{"compound": "GaN", "system": "[11-20], [1-100] shear strain component = +2.25%", "method": "PBEsol", "calculated direct gap E_g,dir [eV]": 1.805, "experiment": "unstrained GaN (hexagonal, P63mc): band gap = 3.44 eV (298 K)"}